Computed values

Formula & Case & Functional & Remark & Result \\
\hline
perovskite BaZrO$_3$ with 1 Zn_Zr and 2 Nb_Zr substitutions in 8 formula units & lowest-energy config. found, stress = 0, SG P4/m & r²SCAN+rVV10 & not checked against measurements; its symmetry isn't settled & mean bond length of Ba 2.935 Å; shortest bond of Ba 2.859 Å; effective coordination number of Ba 11.9; largest displacement of Ba from its ideal site 0.10 Å; mean bond length of Zn 2.145 Å; shortest bond of Zn 2.057 Å \\
perovskite BaTiO3 with 1 In for Ti and 1 F for O in 8 formula units & lowest arrangement found, stress-free, space group P1 & r²SCAN+rVV10 & not checked against measurements & mean bond length of Ba 2.853 Å; shortest bond of Ba 2.745 Å; effective coordination number of Ba 11.9; largest displacement of Ba from its ideal site 0.14 Å; mean bond length of Ti 1.934 Å; shortest bond of Ti 1.839 Å \\
cell of 16 CaO formula units in the NaCl structure with 4 Ba substituting for Ca & single SQS, zero stress, space group P1 & r²SCAN+rVV10 & not checked against measurements & mean bond length of Ba 2.624 Å; shortest bond of Ba 2.497 Å; effective coordination number of Ba 5.8; largest displacement of Ba from its ideal site 0.18 Å; mean bond length of Ca 2.421 Å; shortest bond of Ca 2.289 Å \\